1. melt-quenched amorphous InGaZnO$_{4}$ (quench rate 270 K/ps), Zn atom (bonded to 4 O; 3.24 Å from the defect) at an O vacancy holding one H (charge +1; as H on metal; the missing O was bonded to 2 In and 2 Zn; nearest metals Zn at 2.0 Å, Zn at 2.0 Å, In at 2.1 Å, Zn at 3.2 Å and Ga at 3.3 Å): r2SCAN (remark: such values missed their lab check; a learned potential made the glass; includes a lasting rearrangement of the glass) ⁶⁷Zn quadrupole coupling constant (C_Q) 13.2 MHz, asymmetry η$_{Q}$ of the quadrupole coupling tensor 0.84
2. CH$_{3}$N_ad → CH$_{2}$N_ad + H_ad on TiSi$_{2}$(021) (C49 phase, Si termination, axes b > c > a): harmonic transition-state theory on optB88-vdW//rev-vdW-DF2 (remark: the same calculation in rev-vdW-DF2 missed its lab check on barriers) log10(k$_{1}$/s⁻¹), forward step, T = 200 °C 3.7, log10(k$_{1}$/s⁻¹), forward step, T = 300 °C 5.2, log10(k$_{1}$/s⁻¹), forward step, T = 400 °C 6.3, 300 °C reverse rate constant per site at unit coverages, log10(k/s⁻¹) 7.1
3. Mo(CO)6 adsorbed on an α-cristobalite SiO2(101) slab carrying 4.9 Si-CH3 per nm², 0.61 intact molecules per nm²: HSE06-D3//r2SCAN+rVV10 (remark: not checked against measurements) adsorption energy E$_{ads}$ (negative = exothermic) -0.42 eV
4. hydroxylated ($\bar{1}$11) surface of monoclinic ZrO$_{2}$ with 4.5 bridging OH groups per nm², O atom (in HO2; bonded to H and O, and to Zr of the surface; donating an H bond to O) of reacted H2O2 (split into HO2 (on Zr) and H (on O)), surface coverage 0.75 nm⁻²: r2SCAN ΔSCF on r2SCAN+rVV10 geometries (remark: not checked against measurements; other products may be lower) initial-state part of the O 1s shift (relative to O bonded to H and O in gaseous H2O2) 0.23 eV